With r²SCAN + T-matrix and Boltzmann transport, we obtain for a C substitutional on P in GaP (1E20 defects/cc, defect charge -1, free-carrier scattering off) (remark: this method missed its lab check on dopants that give free carriers; the defect's scattering is probably a little low) a phonon thermal conductivity at 300 K with defect-induced force-constant changes but no mass difference of 78.8 W m⁻¹ K⁻¹.

Calculations on Zn on Ta's site in ferroelectric LiTaO3 in R3c (with the pure elements as reservoirs) with rev-vdW-DF2 with HSE06 band edges (remark: not checked against measurements) yield an E_form (EF at midgap) of 7.74 eV and a ground-state defect charge for EF − EV = Eg/2 of -3 e.

Calculations on purple plague (AuAl2) (r2SCAN-relaxed structure) with r²SCAN + spin-orbit coupling + Boltzmann transport with a constant mean free path (remark: the same calculation in r2SCAN missed its lab check) yield a Hall carrier density at 295 K from the absolute value of the average Hall coefficient of 2.69 ×10²² cm⁻³ and a Hall mobility μH at 295 K per nanometer of mean free path of 2.07 cm2/V·s.

Calculations on an inhibitor layer of trichloro(propyl)silane (bound by Si(nPr)Cl3 → SiC3H7Cl2* + Cl*) on clean Cu(111) (1.48 nm² supercell) with rev-vdW-DF2//r²SCAN+rVV10 (remark: r2SCAN+rVV10 missed its lab check on layers' densities and losses) yield a ΔE per molecule added, θ = 0 → 0.7 nm⁻² of -1.01 eV, a ΔE per molecule added, θ = 0.7 → 1.3 nm⁻² of -1.17 eV, a ΔE per molecule added, θ = 1.3 → 2 nm⁻² of -1.16 eV and a ΔE per molecule added, θ = 2 → 2.7 nm⁻² of 0.05 eV.

With r2SCAN, we obtain for wurtzite-type GaN with gadolinium substituted on 33.3% of the cation sites ((0001) film, -2% biaxial strain, one Ga32Gd16N48 SQS, single-domain) (remark: not checked against measurements) an elastic tensor component C11 of 227 GPa, an elastic tensor component C12 of 124 GPa, an elastic tensor component C13 of 119 GPa, an elastic tensor component C33 of 249 GPa and an elastic tensor component C44 of 45 GPa.

Calculations on the gas-phase dissociative ionization e⁻ + SnMe(NH2)3 → Sn(NH2)3⁺ + CH3 + 2 e⁻ with CCSD(T)//ωB97X-D3(BJ) (remark: not checked against measurements; a structure keeps a stray imaginary mode) yield a thermochemical threshold at 0 K of 9.44 eV.

Calculations on gaseous MgCl(OEt) (name: chloro(ethoxo)magnesium) with ωB97M-V//ωB97X-D3(BJ) (remark: not checked against measurements) yield a vertical ionization energy of 9.77 eV, an adiabatic ionization potential of 9.24 eV, a vertical electron affinity (VEA) of 0.12 eV, an electron affinity E(optimized neutral) − E(optimized anion) of 0.60 eV and a first VDE of the corresponding monoanion of 1.48 eV.

With ωB97X-D3(BJ), we obtain for gaseous BBr3(py) (name: tribromo(pyridine)boron) a maximum Br–B–N valence angle of 111 degrees.